First-principles data

Compound & System & Method & Remark & Core-level O 1s binding-energy shift (relative to its element's mean in the defect-free film) [eV] \\
\hline
a-InGaZnO$_{4}$ cooled at a rate of 270 × 10¹² K/s & O atom (neighbours Zn at 1.92 Å (which has 4 O), Ga at 1.99 Å (5 O), In at 2.05 Å (4 O), Zn at 2.14 Å (5 O); 1.76 Å from the defect) at an O vacancy (charge +2; the missing O was bonded to 2 In and 2 Zn; nearest metals Zn at 1.6 Å, Zn at 1.9 Å, In at 2.5 Å, In at 2.6 Å and Ga at 3.0 Å) & LAK ΔSCF on r2SCAN geometries & not checked against measurements; a learned potential made the glass; includes a lasting rearrangement of the glass; without the cell's charged background, about 0.2 eV higher per unit of positive charge & 0.28 \\